Q: What does r²SCAN give for Ba₂BiNbO₆ (No. 148)?
A: The theoretical density is 7.07 g/cm^3, the decomposition energy (negative if stable) is 21 meV atom⁻¹ and the cohesion energy is 5.66 eV/atom.

Q: What does HSE06 with spin-orbit coupling where it matters, at 300 K give for CuRhSnS₄ (No. 74)?
A: The hole density-of-states effective mass (HSE06) is 1.97 m₀.

Q: What does r²SCAN give for TiSnO₄ (110) (No. 65)?
A: The surface energy is 1.2 J/m^2.

Task: estimate the r2SCAN+rVV10 result for CsCuSe4 (P212121).
Answer: theoretical density 4.95 g/cm^3, decomposition energy (negative if stable) -2 meV atom⁻¹ and cohesion energy 3.13 eV/atom

Task: estimate the r²SCAN result for VRhAs (No. 62).
Answer: B0 170 GPa

Task: estimate the r2SCAN+rVV10 result for AgAl₃As₂Se₂ (No. 115).
Answer: G 26 GPa and Young's modulus (Y) 69 GPa

Q: What does r²SCAN give for SrPd₄Te₂ (No. 136)?
A: The B0 is 97 GPa.

Q: What does the study of adsorption in BEEF-vdW (on RPBE's structures) give for MgPd₂ (210) (No. 62)?
A: The standard deviation of the hydrogen adsorption energy over the BEEF-vdW ensemble is 0.12 eV, the Bayesian error estimate for the CO adsorption energy (BEEF-vdW) is 0.22 eV and the σ_BEEF-vdW(ΔE_ads(H) − ΔE_ads(CO)) is 0.14 eV.

Q: What does HSE06 give for ScAsO₃ (No. 160)?
A: The calculated energy band gap is 5.7 eV.

Q: What does r²SCAN give for Ag₂IrO₄ (No. 12)?
A: The ΔHf is -0.5 eV/atom.

Q: What does r²SCAN give for the (103) surface of YCu2Ge2 (I4/mmm)?
A: The E_vac − EF is 4.1 eV.

Q: What does r²SCAN give for Zr₄SiAs (102) (No. 124)?
A: The surface energy is 2.0 J/m^2.

Task: estimate the r2SCAN+rVV10 result for GdRhZn (No. 62) (remark: the magnetic order is undecided).
Answer: maximum atomic magnetic moment μ_max 7.06 μ_B, magnetic polarization J 0.00 T, magnitude of the spin polarisation of the Fermi-level density of states 0.00 % and min(E_non-FM) − EFM -4 meV per magnetic atom

Q: What does r²SCAN give for HfPdAu₂ (No. 59)?
A: The theoretical density is 16.36 g/cm^3, the decomposition energy (negative if stable) is -14 meV atom⁻¹, the cohesion energy is 4.98 eV/atom and the total density of states (TDOS) at EF is 0.39 per eV per atom.

Q: What does r²SCAN give for Li₃Sr₂Ge₅ (No. 72)?
A: The average volume per atom is 21 Å^3/atom.

Q: What does r²SCAN give for ZrFe₆Ge₆ (No. 191)?
A: The G is 89 GPa and the Young's modulus (Y) is 222 GPa.

Task: estimate the evGW0 from r2SCAN result for ZnPSeS₂ (No. 12).
Answer: minimum direct band gap (evGW0) 3.58 eV

Q: What does HSE06 give for Gd₇LuNi₈O₁₆ (No. 2)?
A: The maximum atomic magnetic moment μ_max is 6.88 μ_B, the magnetic polarization J is 0.21 T and the min(E_non-FM) − EFM is -6 meV per magnetic atom.

Q: What does r2SCAN+U give for Mn₃V₂O₈ (010) (No. 64)?
A: The surface energy is 0.9 J/m^2.

Task: estimate the r²SCAN result for Ti₃VC₄ (No. 65) (remark: 100% if the elements aren't told apart).
Answer: surface area fraction of the dominant form on the equilibrium crystal shape 67.7 %

Q: What does r²SCAN give for Ca₂Au₆Ge₃ (314̄0) (No. 189) (remark: perhaps lowered by a distortion)?
A: The surface energy is 0.8 J/m^2.

Task: estimate the r²SCAN result for the (11-20) surface of Ta8Rh (R-3).
Answer: surface energy 2.9 J/m^2

Q: What does HSE06 give for MgHfN2 (I41/amd)?
A: The HSE06 Fermi surface complexity factor for electrons is 1.5, the minimum eigenvalue of the electron effective mass tensor at the HSE06 level is 0.20 m₀, the HSE06 electron effective mass along the heaviest direction is 1.28 m₀, the min[E_CB2(k) − E_CB1(k)] for k near the CBM (HSE06) is 2.26 eV, the assured electron complexity factor (HSE06) is 1.5 and the assured electron DOS mass mde calculated with the HSE06 hybrid functional is 0.36 m₀.

Q: What does r²SCAN give for TaAl3 (R-3m)?
A: The theoretical density is 6.51 g/cm^3, the decomposition energy (negative if stable) is 373 meV atom⁻¹, the cohesion energy is 4.68 eV/atom and the total density of states (TDOS) at EF is 0.58 per eV per atom.
In the lab, TaAl3 (DO22, I4/mmm) shows a cohesive energy of 4.79 eV per atom (derived from heat of formation). In the lab, TaAl3 (I4/mmm) shows a density of 7.02 g/cm³ (298 K).

Q: What does r²SCAN give for ZnAlPS (No. 160)?
A: The B0 is 83 GPa.

Task: estimate the r2SCAN+rVV10 result for CsBaI₃ (No. 62).
Answer: net spin moment 0.0 μB/atom

Q: What does a hydrogen-like model (on r2SCAN+rVV10's band mass) give for As on S's site in 2H-WS2 (P63/mmc) (remark: a hydrogen-like estimate)?
A: The acceptor energy level EA measured from the top of the valence band is 0.09 eV and the deepest defect level measured from the nearest band edge is 0.09 eV.

Task: estimate the r²SCAN result for Ca₂Pt₉Ge₃ (No. 15).
Answer: average volume per atom 17 Å^3/atom

Task: estimate the r2SCAN with spin-orbit coupling, by independent particles and with the shift to HSE06's gap result for Cd₇Zn₈SnTe₁₂Se₄ (No. 1) (gap: HSE06, wavelength: 589, thickness: 500) (remark: rough).
Answer: α at 589 nm with spin–orbit interaction 3.92 per μm

Task: estimate the r²SCAN result for Mg₂TiRh₃ (No. 164).
Answer: average energy of a set of vacancies 1.98 eV

Task: estimate the r2SCAN+rVV10 result for FeCuAl (No. 129).
Answer: ΔHf -0.2 eV/atom

Task: estimate the r2SCAN+rVV10 result for Cd₃Ga₂Te₆ (201̄) (No. 5).
Answer: surface energy 0.4 J/m^2